BLYP+D3(BJ) predicts that the (110) surface of rock-salt BaS in Fm-3m (6.8 Å film) (remark: doubtful: it includes the strain energy of another functional's geometry) has a surface energy γ of 1.10 J/m².
GGA-PBE predicts that ZnSnO3 in C2/m has a GH of 32.90 GPa, an E_Hill of 85.54 GPa, a Poisson's ratio (Hill) of 0.300, a polycrystalline P-wave velocity of 4.612 km/s and a polycrystalline transverse sound velocity of 2.465 km/s.